First-principles data

Task: estimate the r2SCAN result for tetragonal LiSrN (space group P4$_2$/mmc) (at 300 K).
Answer: phononic part of the thermal conductivity for heat flow along the crystallographic a axis 14 W/(m·K), b-axis lattice thermal conductivity 14 W/(m·K) and phonon thermal conductivity parallel to c 8.0 W/(m·K)

Q: What does r2SCAN give for PtN2 (space group Pa-3) (at 300 K)?
A: The lattice heat conductivity is 280 W/(m·K), the lattice thermal conductivity κ$_l$ in the absence of isotopic disorder is 300 W/(m·K), the κ$_{lat}$ (grain size 100 nm) is 52 W/(m·K), the lattice thermal diffusivity (D$_{lat}$) is 110 mm²/s, the isochoric volumetric heat capacity is 2.62 MJ/(m³ K) and the heat-capacity-weighted relative anharmonic linewidth (% of phonon frequency) is 0.21.

Task: estimate the r2SCAN result for D022 VPt3 (space group I4/mmm) (at 300 K) (remark: metallic, and in good metals electrons carry most of the heat; the lattice part leaves out scattering by electrons, so may be too high).
Answer: lattice heat conductivity 6.1 W/(m·K), lattice thermal conductivity κ$_l$ in the absence of isotopic disorder 6.1 W/(m·K), κ$_{lat}$ (grain size 100 nm) 4.7 W/(m·K), lattice thermal diffusivity (D$_{lat}$) 2.3 mm²/s, isochoric volumetric heat capacity 2.70 MJ/(m³ K) and heat-capacity-weighted relative anharmonic linewidth (% of phonon frequency) 1.2

Q: What does r²SCAN+U+rVV10 give for hexagonal Fr$_3$Fe$_2$Cl$_9$ (space group P6$_3$/mmc) (at 300 K)?
A: The lattice heat conductivity is 0.65 W/(m·K), the lattice thermal conductivity κ$_l$ in the absence of isotopic disorder is 0.65 W/(m·K), the κ$_{lat}$ (grain size 100 nm) is 0.48 W/(m·K), the lattice thermal diffusivity (D$_{lat}$) is 0.49 mm²/s, the isochoric volumetric heat capacity is 1.33 MJ/(m³ K) and the heat-capacity-weighted relative anharmonic linewidth (% of phonon frequency) is 6.8.